formula  case  theory  remark  isotropic ²⁹Si hyperfine coupling a [MHz]  axial ²⁹Si hyperfine coupling b (A∥ = a + 2b) [MHz]
4H-SiC  magnesium–boron complex (Mg(Si)–B(C)), 4H polytype, charge 0, spin 1/2, on the hexagonal site of Si and the quasi-cubic site of C, about C1 symmetry, nucleus: Si with 4 C at 1.86 to 1.89 Å, 1.86 Å from the atom with the most spin, the lower in isotropic coupling's size of 2 such  r2SCAN on HSE06 geometries  this charge is never the stable one; the isotropic part lacks core polarization  22.3  0.49